Crystal  Case  Theory  Remark  EB for F relative to F_i 5.3 Å into a-SiO2 (EF at Si0.5Ge0.5 VBM, EB > 0 bound) [eV]  Fluorine binding energy relative to the interstitial 5.3 Å inside amorphous SiO2, with the Fermi level at the middle of the Si0.5Ge0.5 band gap (positive if bound) [eV]  Fluorine binding energy relative to the interstitial 5.3 Å inside amorphous SiO2, with the Fermi level at the Si0.5Ge0.5 conduction band minimum (positive if bound) [eV]
Si dangling bond (backed by three O) with added F near the interface of SiO2 on Si0.5Ge0.5(001) strained to Si  at a depth of 3.2 Å in amorphous SiO2 from interface 2  HSE06  one site in one model; the site was built around H, so may be tight; a lower structure may be missing; not checked against measurements  4.00  3.63  3.26